r2SCAN predicts that the (111) surface of Sr2ZrO4 (Pbam) (ending in 2 O over SrO) has a filled surface-state level above E$_{v}$ of 0.29 eV, an empty surface state depth below E$_{C}$ of 0.56 eV and a directionally averaged tensile surface stress of -0.1 N/m.
r2SCAN predicts that the (310) surface of Ba2CaMgAl2F14 (C2/c) (ending in 3 F over 2 F) has a filled surface-state level above E$_{v}$ of 1.19 eV, an empty surface state depth below E$_{C}$ of 0.39 eV and a directionally averaged tensile surface stress of 1.1 N/m.
r2SCAN+rVV10 gives the monoclinic Bi$_{3}$AsSe$_{3}$ (0 0 1) surface (P2$_{1}$/m, #11) (terminated by Se over BiAs) a filled surface-state level above E$_{v}$ of 0.17 eV and a directionally averaged tensile surface stress of -0.1 N/m.
r2SCAN gives the (010) surface of beta-Sn2P2O7 (P-1) (ending in half a plane of O over Sn) a filled surface-state level above E$_{v}$ of 0.22 eV and a directionally averaged tensile surface stress of 0.7 N/m.
r2SCAN gives the monoclinic RbNaLi$_{6}$Si$_{2}$O$_{8}$ (2 0 $\bar{3}$) surface (C2/m, #12) (terminated by Li (out of Li$_{2}$Si) over Rb$_{0.5}$O$_{2}$ (out of RbNaLi$_{2}$O$_{6}$), O, LiSi (out of Li$_{2}$Si), Li (out of Li$_{2}$Si), Rb$_{0.5}$NaLi$_{2}$O$_{4}$ (out of RbNaLi$_{2}$O$_{6}$), O, LiSi (out of Li$_{2}$Si) and Li$_{2}$Si) a filled surface-state level above E$_{v}$ of 0.59 eV, an empty surface state depth below E$_{C}$ of 1.89 eV and a directionally averaged tensile surface stress of 0.2 N/m.
r2SCAN gives the hexagonal La(CO$_{3}$)F (10$\bar{1}$0) surface (P$\bar{6}$2m, #189) (terminated by O over C) a filled surface-state level above E$_{v}$ of 0.24 eV and a directionally averaged tensile surface stress of -0.1 N/m.
r2SCAN gives the orthorhombic Sr$_{7}$GeN$_{6}$ (1 0 1) surface (Pbcn, #60) (terminated by Sr over Sr and SrN) a filled surface-state level above E$_{v}$ of 0.15 eV, an empty surface state depth below E$_{C}$ of 0.78 eV and a directionally averaged tensile surface stress of 1.1 N/m.
r2SCAN predicts that the palmierite-type Ba$_{3}$V$_{2}$O$_{8}$ (10$\bar{1}$1) surface (terminated by half a plane of Ba over Ba and O) has a filled surface-state level above E$_{v}$ of 0.25 eV and a directionally averaged tensile surface stress of 0.5 N/m.